[rVV10] Nb3VO10 (Pm) (remark: doubtful: the cell and its end members may not have kept one structure): E_mix (ref. V2O5 and Nb2O5, both Pmmn) = 13.23 meV per atom